DFT results

[r²SCAN+U] Rh2O3(II)-type iron sesquioxide in Pbcn, orthorhombic: formation energy relative to the convex hull = 58 meV per atom, ρ = 5.38 g/cm³; vs experiment: Fe2O3 (hexagonal, R-3c): density 5.24 g/cm³
[r²SCAN+U] monoclinic NiSO4·H2O in C2/c, monoclinic: average phonon frequency of the Ni atoms = 217 cm-1, average phonon frequency of the H atoms = 1701 cm-1, average phonon frequency of the S atoms = 690 cm-1, average phonon frequency of the O atoms = 515 cm-1
[r²SCAN+U] TiWO4 in P2/m: F_vib(50 K) = 68 meV per atom, F_vib(100 K) = 67 meV per atom, F_vib(200 K) = 59 meV per atom, F_vib(298 K) = 44 meV per atom, F_vib(600 K) = -39 meV per atom, F_vib(1000 K) = -204 meV per atom
[r²SCAN] Sr2CuInO3S in P4/nmm: percent a-axis strain at 1% volumetric strain = 0.25, axial strain εc (%) at a volume strain of 1% = 0.51